DFT results

Crystal; Case; Method; Average DOS within approximately ±0.4 eV of the Fermi level [states/eV per atom]
anticotunnite magnesium silicide; Sn replacing Si, site fraction 1/16; PBEsol; 0.235